[rev-vdW-DF2] MgCp2 adsorbed on bare Cu(111), coverage 1.14 per nm², intact (remark: partly dissociated, with a bond stretched by over 18%; at best metastable, as a reacted form is lower in r2SCAN+rVV10): shortest bond from adsorbate Mg to surface Cu = 2.61 Å